Calculated properties

## monoclinic Ba3SrBi2In2S10 [No. 8]
HSE06 hybrid DFT results
computed band-gap energy: 2.30 eV

## monoclinic RhBr3 (rhodium tribromide) [No. 12]
HSE06+D3 results
lowest optical-branch frequency at the BZ center (negative for an imaginary mode): 77.69 1/cm

## orthorhombic Y2ZrScP2 [No. 71], biaxially strained by -0.8% in the (001) plane
r2SCAN meta-GGA results
V/N: 20.6 Å³/atom

## cubic Nb2Ru6B [No. 225]
r²SCAN+SOC results
V/N: 13.7 Å³/atom